{"formula": "rock-salt LaS", "sg": "Fm-3m", "xc": "BLYP", "remark": "the same as its TO mode, since it is a metal in this method", "ωLO(q → 0) [cm^-1]": 232}
{"formula": "ZrS3 (zirconium trisulfide)", "sg": "P21/m", "xc": "r²SCAN+D3", "remark": "the highest of several in any direction", "ωLO(q → 0) [cm^-1]": 541}